Ga3AgK2F12 in #166 was studied in DFT (r2SCAN), where its effective hole mass parallel to the ab plane equals 40 m_0. Within r2SCAN+rVV10, C16H11N5O7 in #2 is found to have a nearest-neighbour bond length d(H–N) of 1.02 Å, a nearest-neighbour bond length d(C–H) of 1.08 Å, a nearest-neighbour bond length d(O–N) of 1.22 Å, a nearest-neighbour bond length d(C–O) of 1.24 Å and a nearest-neighbour bond length d(C–N) of 1.33 Å. FeBaAtO6 in #149 was studied in r2SCAN+U, where its effective mass of electrons in the (001) plane equals 0.75 m_0 and its effective electron mass in the c direction equals 1.2 m_0. AlNiSm3S7 in #173 was studied in DFT (r2SCAN), where its separation of the two highest valence bands in the VBM spin channel equals 0.00 eV. CuTi10Sb5 in #97 was studied in DFT (r2SCAN), where its volume-normalised absorption cross-section of a small spherical particle in water over 400–700 nm equals 16 μm²/μm³ and its volume-normalised absorption cross-section of a small spherical particle in water over 700–1350 nm equals 6.2 μm²/μm³. Within DFT (r2SCAN), GaNi6Cr in #123 is found to have a volume-normalised absorption cross-section of a small spherical particle in water over 400–700 nm of 12 μm²/μm³ and a volume-normalised absorption cross-section of a small spherical particle in water over 700–1350 nm of 2.8 μm²/μm³. Within r2SCAN+rVV10, CdSr2BaBr8 in #10 is found to have a m*_DOS (electrons) of 0.54 m_0, an effective density of states at the conduction band edge at 300 K of 9.9e+18 per cm³, a CB1–CB2 separation of 1.59 eV, a hole effective mass mp* of 7.3 m_0, a m*_DOS,h of 10 m_0 and an effective density of states in the valence band at 300 K of 8.1e+20 per cm³. Ba2SnS5 in P21/c was studied in r2SCAN+rVV10, where its average Bader volume of Ba equals 26.3 Å³, its average Bader volume of Sn equals 17.6 Å³ and its average Bader volume of S equals 29.0 Å³. MnSrGe2 in #11 was studied in DFT (r2SCAN), where its second-order elastic constant C46 equals 1.3 GPa. Within DFT (r2SCAN), Nb3Ta2B6 in #65 is found to have a reflectance at a wavelength of 450 nm of 47 %, a reflectance at a wavelength of 550 nm of 52 %, a reflectance at a wavelength of 633 nm of 55 % and a reflectance at a wavelength of 650 nm of 56 %. AlZnNi3La in #10 was studied in DFT (r2SCAN), where its formation energy per atom equals -0.41 eV per atom. Within DFT (r2SCAN), MnFe2AuN in P4/mmm is found to have a net spin moment of 1.81 μ_B/atom. Within r2SCAN+U+rVV10, MnPb3Br8 in #21 is found to have an occupied Br 4p band center relative to the valence band maximum of -2.10 eV. Within DFT (r2SCAN), FeLi4H6 in #229 is found to have a valence-band separation Ev1 − Ev2 of 0.00 eV. Within DFT (r2SCAN), Co4MgSi6 in #121 is found to have a partial DOS of Co 3d states at EF per eV and Co atom of 0.27 and a partial DOS of Si 3p states at EF per eV and Si atom of 0.11. Within hybrid DFT (HSE06), Cu3GeBr2F6 in #12 is found to have a magnitude of the largest Cu magnetic moment within atomic spheres of 0.65 Bohr magnetons. SrLiKBr4 in #11 was studied in r2SCAN+rVV10, where its average electron effective mass equals 0.38 m_0. HfAgCsTe2Se in #11 was studied in r2SCAN+rVV10, where its formation energy per atom equals -1.08 eV per atom. Within r2SCAN+rVV10, AlFeCs2Se4 in #5 is found to have a m*h (6° off [10−1]) of 2.5 m_0, a m*h (9° off [101]) of 4.9 m_0 and a m*h,b of 10 m_0. Ca2N2S in #15 was studied in hybrid DFT (HSE06), where its magnitude of the largest N magnetic moment within atomic spheres equals 0.30 Bohr magnetons. sodium tetraphenylborate in #121 was studied in r2SCAN+rVV10, where its ∂Eg/∂p equals -131 meV/GPa, its theoretical band gap volume deformation potential equals 1.48 eV, its theoretical hydrostatic deformation potential of the lowest direct gap (dE/d ln V) equals 1.25 eV and its bulk modulus −V(∂P/∂V) equals 11.3 GPa. AgPdSbTe3 in Pnma was studied in r2SCAN+rVV10, where its formation energy per atom equals -0.17 eV per atom. Within DFT (r2SCAN), ZnCo4Y in #216 is found to have a Drude plasma energy ħΩ_p of 4.20 eV, a √⟨v_F²⟩ of 3.00 ×10⁵ m/s, a figure of merit ρ0λ of 9.90 ×10⁻¹⁶ Ω m² and a current spin polarisation P of 28 %. Within DFT (r2SCAN), NiHfSc in #62 is found to have a shear modulus μ of 42.6 GPa, a Young's modulus (Y) of 113 GPa, a transverse contraction ratio of 0.33, a crystallographic density Dx of 8.45 g/cc, a bulk modulus −V(∂P/∂V) of 108 GPa and an elastic anisotropy index Aᵁ of 0.50.